* clean β-Si3N4(0001) surface, C atom (in C2H5; bonded to 2 H and C, and to Si of the surface) of reacted ZnEt2 (split into C2H5Zn (on N and Si) and C2H5 (on Si)), at a coverage of 0.67/nm²: PBEsol ΔSCF on r2SCAN+rVV10 geometries (remark: its lab check passed, but had no case like this; the surface is metastable, as it has a lower form; other products may be lower) C 1s core-electron binding energy (CEBE) from the adsorbate-free substrate's vacuum level on a scale anchored to one measured line 289.13 eV
* Si(100) 2×1 with both atoms of every dimer bearing one Cl, etch step Cl2(g) → Cl (held as an anion, near the surface but with no covalent bond to it) + Cl (on the site's own Si and its neighbour Ge), with the surface's Si-Ge (the named bond) parted (the first reaction of Cl2 near the Si-Ge dimer bond of (*Ge)2(*GeCl)SiCl; Ge in place of three of the site's Si neighbours), cell area 1.18 nm²: HSE06-D3(BJ)//r2SCAN+rVV10 (remark: not checked against measurements) adsorption energy of the reactant in the initial state, negative when bound -0.21 eV, E(product) − E(separated reactants) 0.07 eV
* Sr-deficient perovskite SrTiO3 with 1 Sr-site vacancy and 2 Sr-site Y per 4 f.u., lowest-energy configuration found, zero stress, space group Pm, pseudocubic axes with a ≤ b ≤ c: PBEsol on r2SCAN+rVV10 geometries (remark: this method missed its lab check) aa component of the electronic dielectric tensor 5.79, ε_∞ (E ∥ b) 5.85, optical-frequency dielectric constant for E ∥ c 6.14
* free-standing (100) slab of tetragonal (P42/nmc) Hf0.5Zr0.5O2 with 8 cation layers, indices based on a 3.6 × 3.6 × 5.2 Å unit cell, alternating Hf/Zr layers, 3 substitution(s) of 2 F for one O per 37 Å² on each side: r2SCAN+rVV10 (remark: not checked against measurements; it may have no barrier to the lower form; only metastable) interlayer relaxation between cation layers 7 and 8 relative to the bulk (numbered from the surface with the higher vacuum level) -4.7 %
* (bis(trimethylsilyl)amido)diethylindium adsorbed on α-cristobalite SiO2(101) with 4.9 single silanols per nm², coverage 0.61 per nm², intact: RPBE-D3//r2SCAN+rVV10 (remark: the same calculation in r2SCAN+rVV10 missed its lab check) adsorbate binding energy E_b (more negative = stronger binding) -1.14 eV
* gaseous RhCp⁻, quartet, anion of: (cyclopentadienyl)rhodium: ωB97X-D3(BJ) Hirshfeld charge on Rh -0.37 e, Hirshfeld charge on the Cp ligand -0.63 e, Hirshfeld atomic spin population of rhodium 2.59, total Hirshfeld spin population of the C5H5 fragment 0.41
* Si–N bond-breaking reaction between H3PO4 and Si(OH)3-NH2 (silicon nitride in the cluster approximation) under aqueous conditions, 2 additional explicit water molecules, 1 M etchant, associative mechanism: r2SCAN-D4/SMD//B3LYP-D4 (remark: this method missed its lab check; the change with temperature is unreliable; ωB97M-V's Si-N barriers are far below those from measured etch rates) decadic logarithm of the Eyring–Polanyi rate per bond in s⁻¹ at 80 °C with etchant at 1 mol dm⁻³ 8.9, decadic logarithm of the Eyring–Polanyi rate per bond in s⁻¹ at 160 °C with etchant at 1 mol dm⁻³ 9.8
* scandium trialuminide (Pm-3m, cubic), suspended (100)-oriented film, 1.02 nm in thickness,, 5-atomic-layer slab, Al termination on both surfaces, ordered O overlayer adsorbed on the upper one at a coverage of 6 atoms/nm², 300 K, current ∥ [010], atomic-sphere projection: r2SCAN meta-GGA ballistic conductance fraction on the O adatoms 5.8 %, ballistic conductance projected onto layer 1 from the top (Al), normalised to the total 7.2 %, fraction of the ballistic conductance carried by layer 2 from the top (Al/Sc) 28.7 %, ballistic conductance projected onto layer 3 from the top (Al), normalised to the total 8.2 %, fraction of the ballistic conductance carried by layer 4 from the top (Al/Sc) 34.9 %, ballistic conductance projected onto layer 5 from the top (Al), normalised to the total 15.2 %
* IGZO (P2/m, monoclinic), silicon–vacancy complex (Si_Ga–V_O), cations ordered, O site, first shell of 2 Ga + 2 Zn with mean distance 1.99 Å, m_tot = 1 μB at q = +2 and 0 μB at q = +1, metastable (not lowest-energy) state at q = +2: HISS (remark: one charge is never the lowest (negative U); the pair isn't bound at some charges; such values missed their lab check) vertical luminescence energy for conduction-band electron capture, initial defect charge +2 0.33 eV, vertical photoionization energy for electron emission from charge state +1 3.14 eV, photon energy of vertical emission on hole capture at charge +1, if radiative 0.90 eV, E_opt (vertical), hole photoionization to the valence band from charge +2 3.72 eV
* Ru(EtCp)2 adsorbed on amorphous Si2N2O with 1.7 NH2, 3.4 OH and 3.4 NH per nm², not dissociated, surface concentration 0.85E14 cm-2: r2SCAN+rVV10 (remark: not checked against measurements; one small patch, and a learned potential made the glass; the surface is metastable, as it has a lower form) adsorbate binding energy E_b (more negative = stronger binding) -0.90 eV
* amorphous form of Ga2O3, O atom (bonded to 3 Ga; 2.66 Å from the defect) at interstitial H (charge -1; as a hydroxyl; nearest metals Ga at 2.4 Å, Ga at 2.4 Å, Ga at 2.5 Å, Ga at 2.8 Å and Ga at 3.2 Å): r2SCAN meta-GGA (remark: such values missed their lab check; a learned potential made the glass; metals trap two of the electrons, and in HSE06 such forms are almost never as stable as charge +1; includes a lasting rearrangement of the glass) electric quadrupole coupling constant C_Q of the O-17 nucleus 6.31 MHz, electric field gradient asymmetry parameter 0.19
* gaseous ScBr2(NH2), name: amidodibromoscandium: binary-encounter-Bethe (BEB) theory on Hartree-Fock orbitals with an ωB97M-V threshold (remark: not checked against measurements; Hartree-Fock's electronic state may differ from DFT's) total electron impact ionisation cross-section at 100 eV 13.1 Å², total electron impact ionisation cross-section at 200 eV 10.0 Å², total electron impact ionisation cross-section at 500 eV 5.75 Å², total electron impact ionisation cross-section at 1000 eV 3.45 Å²
* BH3* dissociation to BH2* + H* at the (111) surface of iridium: rev-vdW-DF2 (remark: not checked against measurements) reaction energy with each species adsorbed separately 0.00 eV
* amorphous In-Zn oxide (In:Zn = 1:2), Zn atom (bonded to 4 O and 1 H; to 4 O without the defect; 1.77 Å from the defect) at interstitial H (charge -1; as H on metal; nearest metals Zn at 1.7 Å, Zn at 1.7 Å, Zn at 1.8 Å, Zn at 2.8 Å and In at 3.2 Å): HSE06 on r2SCAN geometries (remark: such values missed their lab check; a learned potential made the glass; it may ionize in a larger cell; usually not the lowest form at this charge) ⁶⁷Zn quadrupolar coupling constant C_Q -19.1 MHz
* freestanding ZrO2 membrane with (101) faces and 8 cation layers, derived from the polar oIII polymorph (Pca2_1), bare surfaces, in-plane lattice vectors optimized, as-cleaved areas, polar c-axis, faces assigned from the as-cleaved polarization: one-shot HSE06 on r2SCAN+rVV10 orbitals and geometries (remark: not checked against measurements; the film left that phase as it relaxed, and what it became depends on the search) surface excess energy per unit area relative to the parent crystal, averaged over both sides 1.684 J m-2, E_rel (reference: bulk monoclinic P21/c) 549.5 meV per cation
* an isolated pair of neutral P and Hf atoms, lowest electronic state found, head-on collision, by centre-of-mass energy: scalar-relativistic r2SCAN (remark: not checked against measurements; lacks spin-orbit coupling, which matters here) r_min(E = 1 eV) 1.724 angstrom, r_min(E = 3 eV) 1.665 angstrom, r_min(E = 10 eV) 1.520 angstrom, r_min(E = 30 eV) 1.306 angstrom, r_min(E = 100 eV) 1.039 angstrom, r_min(E = 300 eV) 0.801 angstrom